Computed values

Compound; Space group; System; Functional; Remark; Formation energy [eV]
InGa5As3Sb3; #25; V_Ga[0] (site 3 of 5), vs. pure elements, 24 atoms/cell; PET-OMAD-S (machine-learned potential); -; 1.71
Y2C electride; R-3m; neutral C vacancy, 36-atom cell, C-rich; PBEsol; -; 1.24
VCo2Pt; #123; Vac_Co[0], vs. pure elements, 32 atoms/cell; r2SCAN; doubtful; 1.75
Au2CuIn2Sn; #160; O_i[0], vs. pure elements, 24 atoms/cell; PBEsol; -; -0.99
Rb2SrCdAs2; #115; V_Rb[0], vs. pure elements, 24 atoms/cell; HSE06; doubtful: it includes the strain energy of another functional's geometry; 2.21
Ta2AgAl3; P63/mmc; neutral Ag-on-Ta antisite, 36-atom cell, from the pure elements; r2SCAN; -; 2.24
Ta2V3Co; #166; Vac_V[0], vs. pure elements, 24 atoms/cell; MS-B86bl; doubtful: it includes the strain energy of another functional's geometry; 2.60
Ba3Pd4Au4; #121; V_Ba[0], vs. pure elements, 33 atoms/cell; r2SCAN+SOC; doubtful: it includes the strain energy of another functional's geometry; 3.45
MgZn6O7; #44; V_Zn[0] (site 1 of 3), vs. pure elements, 28 atoms/cell; HSE06; doubtful: it includes the strain energy of another functional's geometry; 6.99
Hf2GeSb; #160; N_i[0], vs. pure elements, 28 atoms/cell; HSE06; doubtful: it includes the strain energy of another functional's geometry; 0.05
IrCuIn4; #69; V_In[0], vs. pure elements, 24 atoms/cell; MACE-MPA-0 (machine-learned potential); -; 1.09
ordered Ba0.5Sr0.5AgSb; #164; V_Ag[0], vs. pure elements, 24 atoms/cell; MS0; doubtful: it includes the strain energy of another functional's geometry; 0.75
Pt2GeSi; Pmc21; neutral Pt vacancy (site 2 of 4), 32-atom cell, from the pure elements; PET-MAD-S 1.6 (machine-learned potential); -; 1.61
TiMo3Te8; #25; F_i[0], vs. pure elements, 24 atoms/cell; rVV10; -; -2.17
WTi2SiC4; #6; V_C[0] (next to 2 Si and 2 W), vs. pure elements, 32 atoms/cell; PBEsol; -; 1.46
K2CdAsH; #11; Cd_i[0], vs. pure elements, 30 atoms/cell; MACE-MPA-0 (machine-learned potential); -; 1.45
Y8GaTe4S3; #166; N_i[0], vs. pure elements, 32 atoms/cell; HSE06; doubtful: it includes the strain energy of another functional's geometry; -0.83
Ni2CuAl5; #160; Al_Ni[0] (6-fold site), vs. pure elements, 32 atoms/cell; MACE-MPA-0 (machine-learned potential); -; 1.16
Hf4O; #148; V_Hf[0] (13-fold site), 30-atom simulation cell, O-rich chemical potentials; r2SCAN+D3(BJ)-ATM; doubtful; 1.72
K3CrO8; I-42m; neutral Li interstitial, 24-atom cell, from the pure elements; SCAN; doubtful: it includes the strain energy of another functional's geometry; -1.26
Sc2HfRu3; #123; V_Sc[0], vs. pure elements, 24 atoms/cell; PBEsol; -; 5.32
TaPd9Zn2; #123; V_Pd[0] (site 1 of 4), vs. pure elements, 48 atoms/cell; PBEsol; -; 2.05
Ta3NbP4; Pmm2; neutral P vacancy (site 1 of 4), 32-atom cell, from the pure elements; MACE-MPA-0 (machine-learned potential); -; 3.44
ZrPdTe4; #164; Pd_Te[0] (next to 3 Pd), vs. pure elements, 24 atoms/cell; r2SCAN+rVV10; -; 1.35